{"compound": "Ga₃In₂P₃S₃", "space_group": "Pmm2", "method": "DFT-PBEsol", "electron effective mass [m_e]": 0.15}
{"compound": "InAl3As2Sb2", "space_group": "Cm", "method": "DFT-HSE06", "electron effective mass [m_e]": 0.17}
{"compound": "SSb₂SeTe", "space_group": "C2/m", "system": "free-standing 2D crystal, 1-layer", "method": "rVV10", "electron effective mass [m_e]": 0.12}
{"compound": "Al₃Ga₃N₅P", "space_group": "P1", "method": "TASK", "electron effective mass [m_e]": 0.25}
{"compound": "Zn3CdTa2N6", "space_group": "C2", "method": "DFT-PBEsol", "electron effective mass [m_e]": 0.45}
{"compound": "AsBe₂PSr", "space_group": "I4mm", "method": "GLLB-SC", "electron effective mass [m_e]": 0.29}
{"compound": "Cl₄Cs₂O₂Os", "space_group": "I4/mmm", "method": "SG4", "remark": "doubtful", "electron effective mass [m_e]": 5.98}
{"compound": "BIn₃P₄", "space_group": "Pmm2", "method": "DFT-PBEsol", "electron effective mass [m_e]": 0.29}